1. PH₃/Au(111), clean surface, molecular adsorbate, areal density 0.86 nm⁻²: RPBE (remark: the real surface's reconstruction is left out) shortest P-Au bond length between adsorbate and surface 2.41 Å